{"compound": "Sr2TeBr2", "space_group": "R-3m", "method": "DD-PBE0", "calculated direct gap Eg,dir [eV]": 4.707}
{"compound": "As4 B1 Ga1 In2", "space_group": "I4̄2m", "method": "GGA-PBEsol", "volume [Å³/atom]": 23}
{"compound": "Mg4 O8 Si1 Sn1", "space_group": "P3m1", "method": "r²SCAN", "median optical transition energy E_med [eV]": 11.24}
{"compound": "Cu2 S1 Se3 Si1 Zn1", "space_group": "Cc", "method": "HSE", "volume [Å³/atom]": 21}
{"compound": "Cu2 Mg1 S4 Si1", "space_group": "I4̄2m", "method": "PET-OMat-S (machine-learned potential)", "bulk elastic modulus [GPa]": 76}
{"compound": "magnesium cadmium scandium nitride (MgCdScN)", "space_group": "P2/m", "method": "r²SCAN", "DOS near EF (about ±0.4 eV) [states/eV per atom]": 0.618}
{"compound": "H1 S1 Y1", "space_group": "P6̄m2", "method": "r²SCAN", "formation enthalpy [eV/atom]": -1.8}
{"compound": "Hg2MgSSe2", "space_group": "P-3m1", "method": "SCAN+rVV10", "formation enthalpy [eV/atom]": -0.5}
{"compound": "cadmium zirconium selenide (CdZr₃Se)", "space_group": "Cmcm", "method": "AM05", "DOS near EF (about ±0.2 eV) [states/eV per atom]": 0.813}
{"compound": "C6 Cr1 Si4 Zr1", "space_group": "Pmm2", "method": "GGA-PBEsol", "DOS near EF (about ±0.4 eV) [states/eV per atom]": 0.245, "spin polarisation in the vicinity of the Fermi level [%]": 1.84, "maximum atom-resolved spin moment [μ_B]": 0.274}
{"compound": "O1-NiO₂", "method": "HSE", "remark": "doubtful: it includes the strain energy of another functional's geometry", "formation enthalpy [eV/atom]": -0.7}
{"compound": "Au-Ag-Co-Zn compound Au₂AgCo₂Zn₂", "space_group": "C2/m", "method": "PBEsol+SOC", "DOS near EF (about ±0.2 eV) [states/eV per atom]": 0.809, "maximum atom-resolved spin moment [μ_B]": 1.531, "maximum on-site orbital magnetic moment (absolute value) [μ_B]": 0.106}
{"compound": "Mn2FePtNi8", "space_group": "Cm", "system": "-0.8% biaxial strain in the (100) plane", "method": "HISS", "calculated VBM–CBM gap [eV]": 0.0}
{"compound": "MgBH5", "space_group": "C2/c", "method": "r²SCAN", "calculated direct gap Eg,dir [eV]": 5.567}
{"compound": "La4Ni4Ge2AsP", "space_group": "Imm2", "system": "+0.8% uniaxial strain along [010]", "method": "r²SCAN", "DOS near EF (about ±0.4 eV) [states/eV per atom]": 0.643, "energy relative to the unstrained structure [meV per atom]": 0.368, "longitudinal stress in uniaxial tension (+) or compression (−) [GPa]": 0.862}
{"compound": "La-Co-Pt compound La₆Co₂Pt", "space_group": "P3̄1m", "method": "PBEsol+DMFT", "largest paramagnetic-state d-shell local moment at long times [μ_B]": 0.050, "max. instantaneous d moment [μ_B]": 1.382, "quasiparticle mass renormalisation": 1.027}
{"compound": "lutetium cobalt germanide (LuCoGe₃)", "space_group": "I4mm", "method": "r²SCAN", "formation enthalpy [eV/atom]": -0.4}
{"compound": "Cd1 Mg3 S3 Se3 Zn2", "space_group": "Cm", "method": "HSE", "calculated direct gap Eg,dir [eV]": 2.812}
{"compound": "CsSnSbBr6", "space_group": "P312", "method": "SCAN", "volume [Å³/atom]": 43}
{"compound": "CsNa2CdF5", "space_group": "Immm", "method": "HSE", "calculated VBM–CBM gap [eV]": 6.3}
{"compound": "Br12 Cr1 Cs4 Ge1", "space_group": "R3̄m", "method": "N12", "total magnetic moment per atom [μ_B/atom]": 0.1}
{"compound": "SiI3At", "space_group": "Pmn21", "system": "at 4 GPa", "method": "DSH", "calculated VBM–CBM gap [eV]": 2.7}
{"compound": "Al1 As1 In2 Sb2", "space_group": "F222", "system": "on the lattice of In2AlPSb2", "method": "OFR2", "DOS near EF (about ±0.2 eV) [states/eV per atom]": 0.391}
{"compound": "yttrium carbide (Y₃C₂)", "space_group": "R3̄m", "system": "-1.6% biaxial strain in the (11-20) plane", "method": "r²SCAN", "lattice parameter along the a axis [Å]": 3.594, "cell parameter along the c axis [Å]": 27.75, "ρ_calc [g/cm^3]": 4.616, "⟨dNN⟩ [Å]": 2.411, "shortest bond length from C to its first coordination sphere [Å]": 2.365, "distance from carbon to the furthest atom in its first coordination sphere [Å]": 2.636}